Calculated properties

Ni9Al6Si10 (Imm2) by r2SCAN => mean atomic volume 13.1 Å³ per atom
Co3GeSi5 (P3m1) by r2SCAN => density 5.61 g/cm³, E_hull (compound itself excluded from the hull) 57 meV atom⁻¹, cohesive energy 4.92 eV per atom, total DOS at the Fermi energy 0.32 per eV per atom
AlNbO3 (P-62m) by r2SCAN => E_hull (compound itself excluded from the hull) 27 meV atom⁻¹
MgAlB6 (Cmce) by HSE06 => calculated E_g^dir 1.20 eV
Ti2CoAl3 (R-3m), (02-21) surface by r2SCAN => E_surf 1.79 J/m²
ScRhB2 (Pnma), (100) facet by r2SCAN => work function Φ 2.93 eV
Rh5AgSn2 (C2/m) by r2SCAN => mean atomic volume 15.6 Å³ per atom
ordered LiSrSb0.75As0.25 (Pm) by HSE06 => calculated E_g^dir 1.33 eV, calculated energy gap including spin-orbit interaction 1.17 eV
BaSm2O4 (Pnma) by HSE06 (remark: 4f levels left out) => calculated band gap 4.64 eV
CuAl2-type iron digermanide, As at infinite dilution by r2SCAN => solution energy of As 0.16 eV, As dissolution enthalpy under solute-saturated conditions 0.31 eV, As-induced volume change per dopant atom 1.7 Å^3, ΔH_sol(saturation) − ΔH_sol(elemental reference) 0.15 eV
Ca3CdZnAs2Se2 (R3m) by r2SCAN => net magnetic moment μ 0.00 μB per atom
Ti24Ta2O53 (C2) by r2SCAN+U => mean atomic volume 11.4 Å³ per atom
Mo3Sb7 (molybdenum antimonide) (Im-3m), non-spin-polarized by r2SCAN => ΔH_f 0.00 eV per atom
KNb2AsS2 (P-6m2) by r2SCAN+rVV10 => mean atomic volume 19.0 Å³ per atom
ScSbSe3 (R3m) by DD-RSH-CAM with spin-orbit coupling => calculated DD-RSH-CAM minimum direct gap minus fundamental gap 0.00 eV
KZr2OTe2 (P4/mmm) by r2SCAN+rVV10 => density 5.21 g/cm³, E_hull (compound itself excluded from the hull) 59 meV atom⁻¹, cohesive energy 5.19 eV per atom, total DOS at the Fermi energy 0.26 per eV per atom